Calculated properties

spinel CdCr2S4 (space group Fd-3m) / DFT-PBEsol / calculated energy of the lowest unoccupied state relative to the highest occupied state 0.199 eV
HfTi2ZrS8 (space group P2/m, monoclinic), neutral missing S atom (next to 2 Hf and 1 Ti), 24-atom simulation cell / DFT (LDA) (remark: doubtful: the moment doesn't fit the electron count, so bands are partly filled on this k-mesh) / net spin magnetization integrated over the cell 0.656 μB / maximum local spin moment 0.160 μB